{"compound": "clean TiN(100) surface", "system": "reaction Mo(PhEt)2 → C16H19Mo* + H* (by C-H scission, on the surface's metal atoms; Mo(PhEt)2 = bis(ethylbenzene)molybdenum) at a full inhibitor layer of butylphosphonic acid (bound by BuPO3H2 → PC4H10O3* + ½ H2; 5.6 per nm²), less one molecule per cell,, 1.78 nm² cell, gas at 10 Pa", "method": "transition-state theory on rev-vdW-DF2//r²SCAN+rVV10", "remark": "not checked against measurements; from a constrained structure, not a true saddle; with estimated vibrations", "log10 of the reaction probability per collision (250 °C)": -35.7}
{"compound": "alpha-quartz SiO2", "space_group": "P3221", "system": "P on Si's site next to a vacancy of O, in its lowest form at each charge", "method": "HSE", "remark": "depends on the cell's size; not checked against measurements", "relaxation volume (charge -1, Fermi level at the valence band top) [Å³]": -12.8, "relaxation volume (charge -1, Fermi level at the conduction band bottom) [Å³]": -29.6, "slope of the formation energy with tensile biaxial strain in the (001) plane (charge -1, Fermi level at the valence band top) [meV/%]": -29, "slope of the formation energy with tensile strain under uniaxial stress along [100] (charge -1, Fermi level at the valence band top, minimum over orientations) [meV/%]": -62, "slope of the formation energy with tensile strain under uniaxial stress along [100] (charge -1, Fermi level at the valence band top, maximum over orientations) [meV/%]": 25}
{"compound": "Li–Fe pair (neutral atoms, isolated)", "system": "lowest electronic state found, spin-unrestricted", "method": "scalar-relativistic r²SCAN", "net number of unpaired spins (0.7 Å apart)": 1, "net number of unpaired spins (0.8 Å apart)": 1, "net number of unpaired spins (0.9 Å apart)": 1, "net number of unpaired spins (1 Å apart)": 1, "net number of unpaired spins (1.1 Å apart)": 3, "net number of unpaired spins (1.2 Å apart)": 3}
{"compound": "LiPtGa2", "space_group": "Fm-3m", "method": "r²SCAN", "remark": "not checked against measurements", "share of the projected density of states at the Fermi level (Ga p orbitals) [%]": 64, "share of the projected density of states at the Fermi level (Ga d orbitals) [%]": 1}
{"compound": "cubic Ir", "space_group": "Fm-3m, #225", "system": "free-standing [110] nanowire (d = 1.24 nm), 23 atoms per repeat", "method": "PBEsol on rescaled r²SCAN geometries", "remark": "functionals differ widely on its moments; its moments gain little, and may vanish with more k-points", "largest atomic magnetic moment [μB]": 0.00}
{"compound": "amorphous indium gallium zinc oxide with an atomic ratio of In:Ga:Zn = 2:1:1", "system": "O atom (bonded to 2 In and 1 Ga; 3.08 Å from the defect) at interstitial H (charge -1; as H on metal; nearest metals In at 1.9 Å, In at 2.0 Å, Ga at 3.2 Å, Ga at 3.3 Å and In at 3.3 Å)", "method": "HSE06 on r²SCAN geometries", "remark": "such values missed their lab check; a learned potential made the glass; usually not the lowest form at this charge", "quadrupole coupling C_Q of ¹⁷O [MHz]": 6.09}
{"compound": "the gas-phase dissociative electron attachment e⁻ + Se(SiH3) → Se⁻ + SiH3", "method": "B2GP-PLYP-D3(BJ)//ωB97X-D3(BJ)", "remark": "not checked against measurements", "thermochemical threshold energy at 0 K [eV]": 1.19}
{"compound": "aqueous In–O cleavage intermediate of In(OH)F(H2O)-OIn(OH)2(H2O) (cluster model for In2O3) with HCl as the attacking reagent", "system": "3 further explicit waters, etchant at 1 mol/L, its parts already together, a path on which the metal first binds the new group; at this point: with the bond whole and a new group other than water on the metal", "method": "B3LYP-D4/C-PCM", "In-O distance (bond to the leaving group) [Å]": 2.179, "In-Cl distance (new bond) [Å]": 2.474, "angle between the new bond and the bond to the leaving group [degrees]": 91}
{"compound": "B-substituted wurtzite AlN (2.08% cation-site substitution)", "system": "stress-free, one quasi-random Al47BN48 cell", "method": "r²SCAN+rVV10", "remark": "not checked against measurements", "lattice constant a [Å]": 3.093, "lattice constant c [Å]": 4.956}
{"compound": "4H-SiC", "space_group": "P63mc", "system": "Br on C's site, 4H polytype, hexagonal (h) C site, charge +3, no free-carrier scattering, averaged over directions", "method": "HSE06 (partly with r²SCAN force constants) + T-matrix and Boltzmann transport", "remark": "the same calculation in r2SCAN missed its lab check on dopants that give free carriers; the defect's scattering is probably a little low; rough, as it's largely extrapolated to long waves; from a small supercell, whose images affect the defect strongly", "lattice thermal conductivity at 300 K (1e21 defects/cm³) [W/(m K)]": 65.5}
{"compound": "pristine Mo(110)", "system": "reaction Hf(NMe2)4 → C8H23HfN4* + H* (by C-H scission; Hf(NMe2)4 = tetrakis(dimethylamido)hafnium) at a full inhibitor layer of trimethoxy(propyl)silane (bound by Si(nPr)(OMe)3 → SiC5H13O2* + CH2O* + ½ H2; 2.0 per nm²), 1.54 nm² cell, gas at 10 Pa", "method": "transition-state theory on optB88-vdW//r²SCAN+rVV10", "remark": "not checked against measurements; the inhibitors move aside, over an unknown barrier; with estimated vibrations", "Arrhenius activation energy of the reaction from the adsorbed state (250 °C) [eV]": 1.04, "log10 of the rate constant of the reaction from the adsorbed state in s⁻¹ (250 °C)": -0.9, "log10 of the reverse rate constant in s⁻¹ (250 °C)": 3.1, "log10 of the reaction probability per collision (250 °C)": -11.6}
{"compound": "m-ZrO2", "system": "substitutional mercury on the zirconium site (HgZr), net spin 1 μB at charge +1 and 0 μB at charge 0, in a metastable form at charge +1", "method": "DD-r²SCAN", "remark": "such values missed their lab check", "relaxation energy (charge +1, from the geometry of charge 0) [eV]": 0.89, "Huang Rhys factor (charge +1, from the geometry of charge 0)": 24, "effective phonon energy (charge +1, along the +1/0 configuration coordinate) [meV]": 30, "relaxation energy (charge 0, from the geometry of charge +1) [eV]": 1.02, "Huang Rhys factor (charge 0, from the geometry of charge +1)": 28, "effective phonon energy (charge 0, along the +1/0 configuration coordinate) [meV]": 30}
{"compound": "zinc-blende BP", "system": "substitutional antimony on the boron site (SbB), charge +1, 1 unpaired electron", "method": "PBEsol (partly with r²SCAN force constants) + T-matrix", "remark": "not checked against measurements; leaves out scattering by the defect's spin or reorientation; from a small supercell, whose images affect the defect strongly", "resonant phonon-scattering frequency [THz]": 2.7}
{"compound": "aqueous-phase [Hf(C6H5O2)(OH)(H2O)5]2+", "system": "dodecahedral, singlet, ligand bound by 1 phenolic O and 1 phenolic OH, protonated at coordinated phenolic O; ligand, in any protonation state: catecholate", "method": "ωB97M-V/SMD//B3LYP-D4 with no outer waters", "intrinsic atomic orbital charge on Hf [e]": 1.76, "intrinsic atomic orbital charge on the catecholate ligand [e]": -0.36, "mean intrinsic atomic orbital charge per water ligand [e]": 0.21, "intrinsic atomic orbital charge on the hydroxide ligand [e]": -0.45, "intrinsic atomic orbital charge on the most positive H [e]": 0.446}
{"compound": "wurtzite GaN with In on 8.33% of the cation sites", "system": "stress-free, one quasi-random Ga44In4N48 cell", "method": "HSE06 on r²SCAN+rVV10 geometries", "remark": "this method missed its lab check", "calculated band gap (counting any defect levels) [eV]": 2.9}
{"compound": "a-InGaZnO4 at a low density of 5.53 g/cm³", "system": "O atom (neighbours Ga at 1.88 Å (which has 4 O), In at 2.04 Å (4 O), In at 2.07 Å (5 O); 2.35 Å from the defect) at an O vacancy (charge +2; the missing O was bonded to 2 In and 1 Ga; nearest metals In at 2.1 Å, In at 2.5 Å, Ga at 2.6 Å, Ga at 3.2 Å and Zn at 3.6 Å)", "method": "HSE06 on r²SCAN geometries", "remark": "such values missed their lab check; a learned potential made the glass; includes a lasting rearrangement of the glass", "quadrupole coupling C_Q of ¹⁷O [MHz]": 6.28, "field-gradient asymmetry η": 0.81}
{"compound": "HCOOH adsorbate on the clean (111) surface of rhodium", "system": "coverage 1.01 per nm², reacted: split into CHO2 (on Rh) and H (on Rh), 1 C-H bond opened", "method": "r²SCAN+rVV10", "remark": "this method missed its lab check; other products may be lower", "reactive adsorption energy from the gas (negative if exothermic) [eV]": -1.52}
{"compound": "hexagonal Ru", "space_group": "P63/mmc, #194", "system": "complex formed by two interstitial nitrogen atoms, 96-site supercell, 4.31 Å apart, sharing no host neighbours, each N beside 6 Ru", "method": "r²SCAN", "change in the relaxation volume on pairing [Å³]": 0.2, "largest displacement of a host atom [Å]": 0.13, "Bader charge of N [e]": -1.09, "shortest N-Ru distance [Å]": 2.00}
{"compound": "the gas-phase dissociation GeI4 → GeI3 + I", "method": "B2GP-PLYP-D3(BJ)//ωB97X-D3(BJ)", "remark": "not checked against measurements", "bond dissociation energy at 0 K [eV]": 2.33}
{"compound": "amorphous Al2O3 with 7.2 OH/nm²", "system": "MoCl5 adsorbed on a full inhibitor layer of phenol (bound by phenol + OH* → C6H5O* + H2O; 3.6 per nm²), 1.11 nm² cell", "method": "transition-state theory on r²SCAN+rVV10", "remark": "not checked against measurements; one patch of a glass that a learned potential made; the slab has a lower form; with estimated vibrations", "Arrhenius activation energy of molecular desorption (400 °C) [eV]": 0.54, "log10 of the prefactor of molecular desorption in s⁻¹ (400 °C)": 16.5, "log10 of the rate constant of molecular desorption in s⁻¹ (250 °C)": 11.3, "log10 of the rate constant of molecular desorption in s⁻¹ (400 °C)": 12.5, "log10 of the rate constant of molecular desorption in s⁻¹ (550 °C)": 13.2}
{"compound": "Al_Hf + V_O complex at the (100)-plane 180° domain wall in Pca2₁ orthorhombic Hf0.5Zr0.5O2", "system": "with the tetragonal pattern reversed and the polar layers in register, cations ordered in planes that alternate along c, charge +1, defect at (0, 0, 0) and (0.25, -0.25, 0.25) of the non-polar parent's cell, 3-fold O site, one defect per 51 Å² of wall, wall moving with oxygen crossing the cation plane", "method": "PBEsol on r²SCAN+rVV10 geometries", "remark": "not checked against measurements", "barrier for the same area of wall without the defect [eV]": 0.116}
{"compound": "amorphous HfO2 with 6.7 OH/nm²", "system": "reaction O-H* + HfCp(NMe2)3 → O-Hf(C5H5)(NMe2)2* + HNMe2 (HfCp(NMe2)3 = (cyclopentadienyl)tris(dimethylamido)hafnium) at a full inhibitor layer of hexanethiol (bound by HexSH + OH* → C6H13S* + H2O; 4.2 per nm²), 1.19 nm² cell, gas at 10 Pa", "method": "transition-state theory on optB88-vdW//r²SCAN+rVV10", "remark": "not checked against measurements; from a constrained structure, not a true saddle; one patch of a glass that a learned potential made; with estimated vibrations", "log10 of the rate constant of the reaction from the adsorbed state in s⁻¹ (250 °C)": -44.3}
{"compound": "reaction Ni(dmap)2(g) + 2 SiH3N(CH3)2(g) → NiSi2(s) + CH3N(CH3)CH2C(CH3)O(g) + CH3CHCH2(g) + 3 CH3NCH2(g) + 4 H2(g) + H2O(g)", "system": "dmap: 1-dimethylamino-2-propoxide", "method": "ωB97M(2) with measured sublimation enthalpies and rev-vdW-DF2's formation energy of the solid", "remark": "the same calculation in ωB97M-V missed its lab check", "reaction enthalpy at 298 K [eV]": 3.53}
{"compound": "2H-MoSe2:Nb (P63/mmc, 12.5% Mo-site substitution, [Nb] = 2.0×10²¹ cm⁻³)", "system": "bulk layered crystal, periodic array of neutral dopants, at the undoped r2SCAN+rVV10 lattice, no spin-orbit coupling", "method": "r²SCAN on r²SCAN+rVV10 geometries", "remark": "the same calculation in HSE06 missed its lab check", "calculated change in the band gap on doping (between the host-like band edges) [eV]": -0.084}
{"compound": "amorphous gallium zinc oxide (1:5 Ga:Zn) with one O replaced by F", "system": "at an O site originally bonded to Ga at 1.81 Å, Zn at 1.86 Å, Zn at 1.92 Å, Fermi level at the conduction band minimum, against ½F2 and ½O2", "method": "r²SCAN", "remark": "a learned potential made the glass; not checked against measurements; one site in one model; in a larger cell the conduction band may take its electrons; the ion has left its site, so it's more like an interstitial near a neutral vacancy", "formation energy (charge -1) [eV]": 0.04}
{"compound": "In-substituted wurtzite GaN (33.3% cation-site substitution)", "system": "(0001) film at +1% biaxial strain, one quasi-random Ga32In16N48 cell", "method": "r²SCAN", "remark": "not checked against measurements", "static permittivity perpendicular to c (at fixed strain)": 11.12, "static permittivity along c (at fixed strain)": 12.15}
{"compound": "c-Si", "system": "platinum-fluorine pair (Pt_Si–F_i), charge 0, C1 but nearly Cs symmetry, atom: the defect's F, with 2 Si as neighbours", "method": "r²SCAN", "on-site force constant (stiffest axis, with all other atoms held) [eV/Å²]": 17.1, "on-site force constant (middle axis, with all other atoms held) [eV/Å²]": 1.36, "on-site force constant (softest axis, with all other atoms held) [eV/Å²]": 1.07}
{"compound": "gaseous ZnMe(iPr)", "system": "name: isopropyl(methyl)zinc", "method": "ωB97M-V//ωB97X-D3(BJ)", "vertical ionization energy [eV]": 8.65}
{"compound": "O_i defect in amorphous Ga-Zn oxide, cation ratio Ga:Zn = 5:1", "system": "at a site where it rests at charge 0 as a peroxide ion, with O bonded to Ga at 1.90 Å, and O bonded to Ga at 1.92 Å, Ga at 2.01 Å, Fermi level at the conduction band minimum, against ½O2", "method": "HISS", "remark": "a learned potential made the glass; not checked against measurements, and a related check on crystals missed; a single hole may be bound too weakly; one site in one model", "formation energy (charge -1) [eV]": -0.23}
{"compound": "wurtzite ZnO", "space_group": "P63mc, #186", "system": "substitutional cobalt on the zinc site (CoZn), charge 0, spin 3/2, about C3v symmetry, nucleus: O with 4 Zn at 1.97 to 1.98 Å, 3.22 Å from the atom with the most spin", "method": "HSE", "isotropic ¹⁷O hyperfine coupling a [MHz]": -0.08, "axial ¹⁷O hyperfine coupling b (A∥ = a + 2b) [MHz]": -0.36, "quadrupole coupling eQVzz/h of ¹⁷O [MHz]": 0.06, "net spin on the atom (in its Voronoi cell) [electrons]": 0.002, "net p spin on the atom (in its PAW sphere) [electrons]": 0.001}
{"compound": "CoSi2(111)/3C-SiC(111) coincidence interface (Si/Si termination) containing interstitial H", "system": "one solute atom per 1.10 nm², matched at 9:13 surface cells, rotated by 13.9°, SiC strained by 1.5% and 1.5%", "method": "RPBE", "remark": "the same calculation in r2SCAN missed its lab check; an idealized interface, with no sites tried inside the SiC; includes a transfer of charge that parted faces wouldn't have", "Rice-Wang change in the work of separation per solute atom (negative if embrittling) (solute on the SiC fracture surface) [eV]": -1.34}
{"compound": "CH3C* ⟶ CH2C* + H* at the Al-terminated (110) facet of γ-phase TiAl", "method": "rev-vdW-DF2", "remark": "this method missed its lab check", "activation barrier from the adsorbed reactant [eV]": 0.86}